Calculated properties

crystal; space group; functional; remark; result
ScRh4Sn6; I-42m; r2SCAN meta-GGA; -; DOS at the Fermi level (SOC included) 0.47 per eV per atom
LiCeBi2; P4/nmm; r2SCAN+rVV10; -; ρλ along the worst axis 70.8 ×10⁻¹⁶ Ω m²
Fe10Mo2Y; Immm, No. 71; r2SCAN meta-GGA; -; density of states at the Fermi level 0.58 per eV per atom
CuTiSiAs; P4/nmm, No. 129; r2SCAN meta-GGA; -; "CIE 1976 lightness 75; CIELAB a* 0.00; CIELAB b* 1; C* (CIELAB color) 1"
Ga6Fe6Ca; Immm, No. 71; r2SCAN meta-GGA; -; "Ca 3d partial density of states at the Fermi level per eV per Ca atom 0.42; Fe 3d partial density of states at the Fermi level per eV per Fe atom 0.73; Ga 4s partial density of states at the Fermi level per eV per Ga atom 0.031; Ga 4p partial density of states at the Fermi level per eV per Ga atom 0.28"
Al3CuSc4; P4/mmm, No. 123; r2SCAN meta-GGA; metallic, and in good metals electrons carry most of the heat; "K/μ 1.88; longitudinal sound velocity 6.32 km/s; speed of sound (transverse waves) 3.53 km/s; average sound velocity 3.93 km/s; θ_D 440 K; minimal lattice thermal conductivity (k_min) 1.1 W/(m K)"
HfSm2S5; Pnma, No. 62; r2SCAN meta-GGA; -; "electron DOS effective mass 0.64 mₑ; CB effective density of states at room temperature 1.3e+19 per cm³; CB1–CB2 separation 0.49 eV; hole effective mass m_p* 0.68 mₑ; hole density-of-states effective mass 0.65 mₑ; effective density of states at the valence band edge at room temperature 1.3e+19 per cm³"
C16H13Cl3N2O3S; P-1, No. 2; r2SCAN+rVV10; -; "C 2p electron count per atom (filled states) 2.6; centroid of the occupied C 2p PDOS (E_VBM = 0) -5.17 eV; H 1s electron count per atom (filled states) 0.7; centroid of the occupied H 1s PDOS (E_VBM = 0) -4.84 eV; O 2p electron count per atom (filled states) 4.6; centroid of the occupied O 2p PDOS (E_VBM = 0) -3.49 eV"